DFT results

r2SCAN on HSE06 geometries predicts that the Al(Si)-V(N) complex in β-N4Si3 (charge -1, spin 1/2, on the N site with 3 Si at a mean 1.73 Å, about Cs symmetry, nucleus: N with 3 Si at 1.72 to 1.76 Å, 1.76 Å from the atom with the most spin, mean of 2 alike) (remark: in a test radical the isotropic part was over 25% off the all-electron value) has an isotropic hyperfine parameter A_iso of ¹⁴N of 17.6 MHz and a ¹⁴N dipolar HFCC A_dip (A∥ = A_iso + 2A_dip) of 2.16 MHz.
r2SCAN on HSE06 geometries gives interstitial H next to interstitial N in wurtzite AlN in P63mc (charge +1, spin 1/2, about C1 symmetry, nucleus: N with 1 N at 1.34 Å and 2 Al at 1.85 to 1.86 Å, part of the defect and with the most spin) (remark: in a test radical the isotropic part was over 25% off the all-electron value) an isotropic hyperfine parameter A_iso of ¹⁴N of 41.8 MHz and a ¹⁴N dipolar HFCC A_dip (A∥ = A_iso + 2A_dip) of 34.1 MHz.
r2SCAN on HSE06 geometries predicts that the point defect Fe(i) in GaN (charge +3, spin 5/2, about C3v symmetry, nucleus: N with 4 Ga at 1.96 to 2.02 Å, 2.53 Å from the atom with the most spin, mean of 3 alike) (remark: in a test radical the isotropic part was over 25% off the all-electron value) has an isotropic hyperfine parameter A_iso of ¹⁴N of 3.44 MHz and a ¹⁴N dipolar HFCC A_dip (A∥ = A_iso + 2A_dip) of 1.09 MHz.